- rhombohedral KInCl₃ in #148: r2SCAN hole effective mass (harmonic mean over directions) 1.601 m0, shear modulus (VRH average) 5.31 GPa, Hill-averaged Young's modulus 14.54 GPa, c11 32.69 GPa, c12 19.25 GPa
- rhombohedral C in #166, ε_[0001] = +1%, uniaxial: r²SCAN+rVV10 lattice parameter a 2.455 Å, cell length c 20.70 Å, density 2.214 g cm⁻³, nearest-neighbor distance averaged over all atoms 1.418 Å, minimum distance from C to its nearest neighbors 1.418 Å, maximum distance from C to its first-shell neighbors 1.418 Å [expt.: unstrained C (pyrolytic carbon): density = 2.2 g/cm³ (293 K)]
- trigonal IrCo₄Ag₃ in #156: TASK total magnetic moment per atom 1.02 μB per atom
- NbMn3Te4 in P-43m: PET-OMat-S (machine-learned potential) shear modulus (VRH average) 5.71 GPa, Hill-averaged Young's modulus 15.83 GPa, c11 29.46 GPa, c12 20.20 GPa, c44 6.56 GPa, ν_H 0.387
- Sn7S2Se2Te3 in R-3m, +1.2% biaxial strain in the (0001) plane: PET-OMat-S (machine-learned potential) strain energy E_s 1.709 meV per atom, direction-averaged in-plane stress σ_ip (positive for tension) 0.696 GPa
- tetragonal ScTiMn₂Cu₈Ga₄ in #139: PBEsol+DMFT largest paramagnetic-state d-shell local moment at long times 3.526 μB, highest instantaneous on-site magnetic moment of the d electrons 3.666 μB
- CBrN in P4/nmm: LDA volume 20.5 Å^3/atom
- orthorhombic Cu₃BrI₂ in #44: PBEsol bulk modulus 50 GPa